DFT results

Within r2SCAN, a neutral Zr vacancy in Hf3ZrN4 (space group P-6m2) (32-atom cell, from the pure elements) is found to have a formation energy of 3.86 eV. A neutral C interstitial defect (Cᵢ) in PdCu (space group R3̄m) (palladium-rich, 32 atoms/cell) was studied in r2SCAN+rVV10 (remark: doubtful), where its formation energy equals 1.72 eV. Within LDA, a neutral Se-on-Ge antisite defect (Se_Ge) (site 5 of 5) in SnGe₅Se₃Te₃ (space group Cm) (36-atom cell, μi = μi(pure element)) (remark: doubtful) is found to have a formation energy of 0.90 eV. A neutral Ni vacancy in SrVNiAs2 (space group I-4m2) (25-atom cell, from the pure elements) was studied in r2SCAN, where its formation energy equals 1.07 eV. Within r2SCAN, a neutral vacant S site (Va_S) (6-fold site) in K₂TiS₃ (space group C2/c) (24-atom cell, μi = μi(pure element)) is found to have a formation energy of 2.91 eV. A neutral Ta-on-Ti antisite defect (Ta_Ti) in TiTaNb₂C₃ (space group R3m) (28-atom cell, μi = μi(pure element)) was studied in PBEsol, where its formation energy equals 0.26 eV. Within r2SCAN, a neutral N vacancy (next to 2 Hf and 4 Ti) in HfTi4MoN6 (space group C2/m) (36-atom cell, from the pure elements) is found to have a formation energy of 3.18 eV. Within r2SCAN, a neutral Si vacancy (site 5 of 5) in Ge6Si5C3 (space group Cm) (28-atom cell, from the pure elements) is found to have a formation energy of 1.96 eV. A neutral vacant Si site (Va_Si) in Sr₃Pd₃Si (space group P1̄) (28-atom cell, μi = μi(pure element)) was studied in r2SCAN+D3(BJ)-ATM, where its formation energy equals 2.01 eV. Within PBEsol, a neutral La-on-Ca antisite defect (La_Ca) in CaLa₄Te₅ (space group I4/mmm) (50-atom cell, μi = μi(pure element)) is found to have a formation energy of 0.08 eV. Within vdW-DF3-opt1, a neutral Cu interstitial defect (Cuᵢ) in ordered Cd₀.₇₅Zn₀.₂₅Te (space group Pmc2₁) (32-atom cell, μi = μi(pure element)) (remark: doubtful: it includes the strain energy of another functional's geometry) is found to have a formation energy of 1.64 eV. A neutral vacant F site (Va_F) (next to 1 Cs and 5 Rb) in ordered Cs₀.₂Rb₀.₈F (space group C2/m) (30-atom cell, μi = μi(pure element)) was studied in HSE06, where its formation energy equals 6.20 eV. Within HSE06, a neutral C interstitial defect (Cᵢ) in Y₅AgCu₂ (space group I4/mcm) (32-atom cell, μi = μi(pure element)) (remark: doubtful: it includes the strain energy of another functional's geometry) is found to have a formation energy of -0.19 eV. Within HSE06, a neutral Ba vacancy in NaBaHgSb (space group F-43m) (32-atom cell, from the pure elements) (remark: doubtful: it includes the strain energy of another functional's geometry) is found to have a formation energy of 3.12 eV. Within PBEsol, a neutral vacant Al site (Va_Al) (5-fold site) in La₂Zn₅Al₃ (space group P4̄m2) (30-atom cell, μi = μi(pure element)) is found to have a formation energy of 1.34 eV. A neutral Li interstitial defect (Liᵢ) in UOSe (space group P4/nmm) (24-atom cell, μi = μi(pure element)) was studied in HSE06 (remark: doubtful: it includes the strain energy of another functional's geometry), where its formation energy equals -0.32 eV. Within HSE06, a neutral vanadium-on-Ni antisite defect in V₃Pt₄Ni (space group Pmmm) (32-atom cell, μi = μi(pure element)) (remark: doubtful: it includes the strain energy of another functional's geometry) is found to have a formation energy of -1.34 eV. A neutral Ni-on-Cu antisite defect (Ni_Cu) in Mg₂NiCu₃ (space group R3̄m) (24-atom cell, μi = μi(pure element)) was studied in rMS-RPBEl (remark: doubtful: it includes the strain energy of another functional's geometry), where its formation energy equals 0.00 eV. A neutral vacant Zn site (Va_Zn) (next to 2 Se and 2 Te) in ordered Hg₀.₅Zn₀.₅Se₀.₅Te₀.₅ (space group P1) (32-atom cell, μi = μi(pure element)) was studied in r2SCAN+SOC (remark: doubtful: it includes the strain energy of another functional's geometry), where its formation energy equals 2.62 eV. Neutral interstitial Cd (Cdᵢ) in ordered Cd₀.₂₅Zn₀.₇₅O (space group P2₁) (32-atom cell, μi = μi(pure element)) was studied in r2SCAN+rVV10, where its formation energy equals 1.84 eV. A neutral Pd vacancy (site 2 of 4) in MoPd9Ag2 (space group P4/mmm) (24-atom cell, from the pure elements) was studied in r2SCAN, where its formation energy equals 1.08 eV. Within HSE06, a neutral vacant Zn site (Va_Zn) in Pt₉Zn₂Sn (space group P4/mmm) (24-atom cell, μi = μi(pure element)) (remark: doubtful: it includes the strain energy of another functional's geometry) is found to have a formation energy of 2.71 eV. A neutral vacant Sc site (Va_Sc) in ordered Sc₀.₂Al₀.₈N (space group I4̄m2) (50-atom cell, μi = μi(pure element)) was studied in optPBE-vdW (remark: doubtful: it includes the strain energy of another functional's geometry), where its formation energy equals 8.30 eV. A neutral S-on-Mo antisite in W3MoS8 (space group P-6m2) (48-atom cell, from the pure elements) was studied in LDA (remark: doubtful: it includes the strain energy of another functional's geometry), where its formation energy equals 5.68 eV.